Simulation summary

According to ωB97X-D3(BJ), gaseous FeCpCl (name: chloro(cyclopentadienyl)iron) has a shortest Fe–C bond length (central atom to ligand) of 2.210 Å, a longest Fe–C distance from the central atom to a ligand of 2.295 Å, a Fe–Cl distance of 2.164 Å and a Cl–Fe–Cp bond angle of 177 °.

At the r²SCAN+rVV10 level, the reaction O-H* + MoOCl4 → O-MoCl4(OH)* on amorphous Si2N2O with surface coverages of 1.7 nm⁻² for NH2, 3.4 nm⁻² for OH and 3.4 nm⁻² for NH (1.18 nm² surface unit cell) (remark: one patch of a glass that a learned potential made; the slab has a lower form) shows a QTAIM charge of the reacting Mo atom at the transition state of 2.57 e.

According to LAK on r²SCAN geometries, an O atom (bonded to 1 In, 2 Ga and 1 Zn at 1.88 to 2.30 Å) in amorphous InGaZnO_x (In/Ga/Zn molar ratio 2/2/1) (non-defective cell, melt-quench realization 6) (remark: such values missed their lab check; a learned potential made the glass) has a C_Q(¹⁷O) of 4.42 MHz.

According to r²SCAN+rVV10//rev-vdW-DF2, EtCp-covered CoSi(100) with Co/Si termination (1.56 nm² surface supercell) (remark: not checked against measurements; the slab's lower magnetic state isn't used) has an adsorbate formation energy averaged over the layer, 0.6 nm⁻², with chemical potentials set by CH4(g) and H2(g) of 6.36 eV, an adsorbate formation energy averaged over the layer, 1.3 nm⁻², with chemical potentials set by CH4(g) and H2(g) of 6.35 eV, an adsorbate formation energy averaged over the layer, 1.9 nm⁻², with chemical potentials set by CH4(g) and H2(g) of 6.44 eV, an adsorbate formation energy averaged over the layer, 2.6 nm⁻², with chemical potentials set by CH4(g) and H2(g) of 6.55 eV and an adsorbate formation energy averaged over the layer, 3.8 nm⁻², with chemical potentials set by CH4(g) and H2(g) of 7.20 eV.

According to r²SCAN ΔSCF on r²SCAN+rVV10 geometries, a C atom (in C4H12N2Si; bonded to 3 H and N; one of 4 alike) of reacted SiH2(NMe2)2 (split into C4H12N2Si (on Rh) and 2 × H (on Rh)) on bare Rh(111) surface (adsorbate coverage of 1.01 per nm²) (remark: not checked against measurements; other products may be lower; the hole is probably overscreened in this small cell; a charge-transfer final state, so the main line may lie higher) has a core-level C 1s binding-energy shift (relative to C bonded to 3 H and N in gaseous SiH2(NMe2)2, after adding the adsorbate-free surface's work function) of 0.03 eV and a final-state (screening) part of the C 1s shift (relative to C bonded to 3 H and N in gaseous SiH2(NMe2)2, after adding the adsorbate-free surface's work function) of -1.54 eV.

According to RPBE//rev-vdW-DF2, the reaction C2H4* + O* → CH2CH* + OH* on the Ni(111) surface has an activation barrier with respect to the separately adsorbed reactants of 1.29 eV.

At the rev-vdW-DF2 level, B in place of one Ti atom 1.8 Å below the Si-terminated C54-TiSi2(111) surface (axes a < b < c, B relaxes off the site) (remark: this method missed its lab check on pure metals; the clean surface is partly reconstructed; a host atom moved far off its site; metastable, as the impurity lies lower away from the site; reference state: metastable, as the impurity lies lower away from the site) shows a solute segregation energy (zero at the corresponding site 4.7 Å deep, negative where this site is more stable) of -0.76 eV.

According to r²SCAN, monoclinic (P21/c) Hf0.5Zr0.5O2 with B on 12.5% of the cation sites and compensating vacancies on 3.12% of the O sites (stress-free, one quasi-random Hf14Zr14B4O62 cell) (remark: not checked against measurements) has an energy difference from the polar Pca2_1 phase, E − E(Pca2_1) of -67.8 meV per formula unit.

At the LAK level, Li2Tl in #63 (crystal structure from r2SCAN, cell edges a, c, b in order of increasing length) shows an a-axis ρ₀λ figure of merit in the constant-mean-free-path approximation of 14.8 ×10⁻¹⁶ Ω m², a (ρ₀λ)_b, constant mean free path of 19.1 ×10⁻¹⁶ Ω m², a (ρ₀λ)_c, constant mean free path of 11.3 ×10⁻¹⁶ Ω m² and a ratio λ/⟨σ⟩ of mean free path to direction-averaged conductivity (constant λ) of 14.4 ×10⁻¹⁶ Ω m².

At the transition-state theory on optB88-vdW//r²SCAN+rVV10 level, the reaction MoCl5 → MoCl4* + Cl* at a full inhibitor layer of imidazole (bound by imidazole → C3H3N2* + ½ H2; 5.9 per nm²) on pristine Mo(110) (cell footprint 1.54 nm², gas pressure set to 10 Pa) (remark: not checked against measurements; each molecule is taken to wait as the bound ion; with estimated vibrations) shows a log10(k_rev/s⁻¹) at 400 °C of 3.3.

According to B2GP-PLYP-D3(BJ)//ωB97X-D3(BJ), gaseous ScCp2 (name: bis(cyclopentadienyl)scandium) (remark: not checked against measurements) has a vertical ionization potential of 5.09 eV and an adiabatic IE of 5.04 eV.

According to r²SCAN, Y_Zr in ordered Hf0.5Zr0.5O2 in #4 (chemically ordered alloy) has a net atomic charge of Y from Bader analysis, defect charge state +1 of 2.25 e and a net atomic charge of Y from Bader analysis, defect charge state -1 of 2.25 e.

According to DD-PBE0 + transition-state theory with r²SCAN prefactors, an O vacancy holding two H in amorphous In-Ga-Zn oxide (In:Ga:Zn = 3:1:2) (site-averaged) (remark: a learned potential made the glass; not checked against measurements; in r2SCAN it would probably ionise first at some sites; a larger cell would probably lower r2SCAN's barrier at some sites) has a log10 of the rate per second for two H on metal sites converting to one H on metal and a hydroxyl, lowest-barrier path, charge 0, at 100 °C of -1.8, a log10 of the rate per second for two H on metal sites converting to one H on metal and a hydroxyl, lowest-barrier path, charge 0, at 250 °C of 2.4 and a log10 of the rate per second for two H on metal sites converting to one H on metal and a hydroxyl, lowest-barrier path, charge 0, at 400 °C of 4.8.

According to RPBE//rev-vdW-DF2, a layer of NH2 adsorbed on the silicon-terminated (210) face of HfSi (indexed with b < c < a) (1.07 nm² surface supercell) (remark: not checked against measurements) has an adsorbate formation energy averaged over the layer, 0.9 nm⁻², with chemical potentials set by NH3(g) and H2(g) of -0.30 eV, an adsorbate formation energy averaged over the layer, 3.7 nm⁻², with chemical potentials set by NH3(g) and H2(g) of -0.27 eV, an adsorbate formation energy averaged over the layer, 5.6 nm⁻², with chemical potentials set by NH3(g) and H2(g) of -0.27 eV, an adsorbate formation energy averaged over the layer, 7.5 nm⁻², with chemical potentials set by NH3(g) and H2(g) of -0.15 eV, an adsorbate formation energy averaged over the layer, 11.2 nm⁻², with chemical potentials set by NH3(g) and H2(g) of 0.11 eV and an adsorbate formation energy averaged over the layer, 15.0 nm⁻², with chemical potentials set by NH3(g) and H2(g) of 0.52 eV.

At the scalar-relativistic r²SCAN level, an isolated pair of neutral F and Cr atoms (lowest electronic state found) shows an energy spacing of the two most stable electronic configurations identified at an interatomic distance of 0.125 Å of 0.68 eV, an energy spacing of the two most stable electronic configurations identified at an interatomic distance of 0.15 Å of 0.45 eV, an energy spacing of the two most stable electronic configurations identified at an interatomic distance of 0.2 Å of 0.37 eV, an energy spacing of the two most stable electronic configurations identified at an interatomic distance of 0.25 Å of 0.65 eV, an energy spacing of the two most stable electronic configurations identified at an interatomic distance of 0.35 Å of 0.75 eV and an energy spacing of the two most stable electronic configurations identified at an interatomic distance of 0.4 Å of 0.37 eV.

At the RPBE level, the (11-25)[1-100] symmetric tilt grain boundary in hcp Ru (remark: not checked against measurements) shows a work of separation of 3.96 J/m^2.

At the PBEsol ΔSCF on r²SCAN+rVV10 geometries level, an O atom (in C2H3O2; bonded to C, and to Ga of the surface; one of 2 alike) of reacted acetic acid (split into C2H3O2 (on Ga) and H (on O)) on clean (010) surface of β-Ga2O3 (adsorbate coverage of 0.73 per nm²) (remark: its lab check passed, but had no case like this; the surface is metastable, as it has a lower form; other products may be lower) shows an O 1s BE (vs. E_vac of the adsorbate-free surface, one-point calibration to experiment) of 538.57 eV and an O 1s chemical shift referenced to the substrate's own O 1s line of 2.15 eV.

According to HSE06-D3//r²SCAN+rVV10, acetic acid adsorbed on amorphous HfO2 with 6.7 F per nm² (not dissociated, surface concentration 0.84E14 cm-2) (remark: not checked against measurements; one small patch, and a learned potential made the glass; the surface is metastable, as it has a lower form; at best metastable, as a reacted form is lower in r2SCAN+rVV10; a bond of the surface opens) has an adsorption energy, defined as E(adsorbate/surface) − E(surface) − E(free adsorbate) of -1.62 eV.

According to r²SCAN, an In atom (bonded to 5 O; 3.08 Å from the defect) at interstitial H (charge -1; as H on metal; nearest metals Zn at 1.7 Å, Zn at 1.7 Å, Ga at 2.8 Å, Zn at 3.0 Å and In at 3.1 Å) in amorphous InGaZnO_x (In/Ga/Zn molar ratio 5/1/6) (remark: such values missed their lab check, which had only other elements; a learned potential made the glass; usually not the lowest form at this charge) has a ¹¹⁵In C_Q of -199 MHz and a quadrupolar asymmetry of 0.68.

At the r²SCAN level, an O atom (bonded to 2 In and 1 Zn; 3.61 Å from the defect) at an O vacancy holding one H (charge -1; as H on metal; the missing O was bonded to 4 In; nearest metals In at 1.9 Å, In at 2.2 Å, In at 2.3 Å, In at 2.7 Å and Zn at 2.9 Å) in amorphous InZnO_x (In/Zn = 1/2) (remark: not checked against measurements; a learned potential made the glass; it may ionize in a larger cell; metals trap two of the electrons, and in HSE06 such forms are almost never as stable as charge +1; without the cell's charged background, about 0.2 eV higher per unit of positive charge; with the core hole its sign may differ) shows an initial-state ΔBE(O 1s) vs. the O mean in the defect-free film of -0.68 eV and an initial-state O 1s core-level binding energy shift relative to the same atom in the defect-free structure of -0.06 eV.

At the LDA level, ZnO in the wurtzite structure with 4.17% of its O atoms removed without charge compensation (fully relaxed Zn48O46 supercell) (remark: not checked against measurements) shows an a-axis lattice constant of 3.167 Å and a cell length c of 5.107 Å.

At the HSE06 on r²SCAN geometries level, an O atom (neighbours Ga at 1.83 Å (which has 4 O), In at 1.98 Å (5 O), In at 2.13 Å (6 O); 1.99 Å from the defect) at an O vacancy (charge +1; the missing O was bonded to 1 In, 1 Ga and 2 Zn; nearest metals Zn at 1.9 Å, Zn at 1.9 Å, Ga at 2.0 Å, In at 2.4 Å and In at 3.3 Å) in amorphous InGaZnO_x (In/Ga/Zn molar ratio 2/3/1) (remark: a learned potential made the glass; the structure isn't a minimum in HSE06; this form is never the stable one in HSE06) shows a Ns↑ − Ns↓ in the atom's PAW sphere of 0.004 electrons and a p-projected spin density integrated over the atomic PAW sphere of 0.046 electrons.

According to ωB97M-V//ωB97X-D3(BJ), the breakup of the free negative ion OsO3F2⁻ into OsO3F and F⁻ fragments (remark: not checked against measurements) has a dissociation energy at 0 K of 3.70 eV.

At the r²SCAN+rVV10 level, the Mo_6 cluster on a 1T-HfS2 monolayer (most stable flat-lying geometry) (remark: the program warned about an electronic state; the flat form isn't level) shows a shortest Mo-Mo distance in the cluster of 2.16 Å, a shortest adsorbate–S(surface) distance of 2.32 Å, a total Bader charge of the cluster of 2.15 e, a sum of the Hirshfeld spin moments of the cluster atoms of 0.1 μ_B and a binding energy of the cluster to the surface, relative to the free cluster in the same frozen geometry (positive if bound) of 9.34 eV.

According to r²SCAN-D4/SMD//B3LYP-D4, the aqueous cleavage of the Ge-Si bond of Ge(SiH3)(OH)2-SiH3 (a cluster model of SiGe) by NH2O⁻ (3 further explicit waters, etchant at 1 mol/L, associative path) (remark: this method missed its lab check) has a free energy of the product complex with respect to the isolated reactants at 25 °C of -22.3 kJ mol⁻¹.

According to transition-state theory with Eckart tunneling on ωB97M-V//ωB97X-D3(BJ), the ligand redistribution MoO2F2(g) + Si2H6(g) → MoH(O)2F(g) + SiH3SiH2F(g) (remark: not checked against measurements) has a log10(k∞/k_coll) at 100 °C of -14.5, a log10(k∞/k_coll) at 200 °C of -12.5, a log10(k∞/k_coll) at 300 °C of -11.2 and a log10(k∞/k_coll) at 400 °C of -10.2.

At the RPBE-D3(0) on r²SCAN+rVV10 geometries level, a single F atom on a freestanding h-BN monolayer with one B vacancy (remark: r2SCAN+rVV10 missed the one such barrier measured; partly strain, at r2SCAN+rVV10's lattice constant) shows a ΔE from the free atom to the saddle point for through-sheet diffusion of -1.84 eV, an energy relative to ½ F2 (at the transition state for passing through) of -0.86 eV and an energy relative to an adatom on the pristine sheet (at the transition state for passing through) of -0.04 eV.

According to RPBE, Ir_Cu in copper in #225 (remark: the same calculation in PBEsol missed its lab check) has an isotropic elastic dipole (positive for lattice expansion) of 2.3 eV.

According to r²SCAN + T-matrix and Boltzmann transport, C_Zn in zincite (zinc(II) oxide) (defect charge +2, C in a relaxed off-site position, scattering by free carriers excluded, 1e20 defects per cm³, mean over crystal directions) (remark: this method missed its lab check on dopants that give free carriers; the defect's scattering is probably a little low; rough, as an atom is too loosely held to be harmonic) has a 200 K lattice thermal conductivity of 20.3 W m⁻¹ K⁻¹, a 400 K lattice thermal conductivity of 13.2 W m⁻¹ K⁻¹ and a 600 K lattice thermal conductivity of 9.85 W m⁻¹ K⁻¹.

According to ωB97X-D3(BJ), gaseous AsF2Br⁻ (doublet, anion of: bromodifluoroarsine) has a charge on the As atom from Hirshfeld population analysis (HPA) of 0.18 e, a lowest F Hirshfeld atomic charge of -0.33 e, a highest q_Hirshfeld among the F atoms of -0.24 e, a charge on the Br atom from Hirshfeld population analysis (HPA) of -0.61 e, a Hirshfeld spin population ρ_spin(As) of 0.83 and a lowest spin population on an individual fluorine atom from Hirshfeld analysis of 0.06.

According to HSE06, LiPdIn2 in #225 (relaxed using the r2SCAN functional) has a vF (Fermi-surface average) of 13.8 ×10⁵ m/s.

According to harmonic transition-state theory on r²SCAN+rVV10//rev-vdW-DF2, CH3C(ads) → CH2C(ads) + H(ads) on Si-terminated TaSi2(10-12) (remark: the same calculation in rev-vdW-DF2 missed its lab check on barriers) has a lg(k_fwd/s⁻¹) at 200 °C of 5.1, a lg(k_fwd/s⁻¹) at 300 °C of 6.4, a lg(k_fwd/s⁻¹) at 400 °C of 7.4 and a log10 of the backward rate constant in site⁻¹ s⁻¹ at 300 °C and unit coverages of 6.5.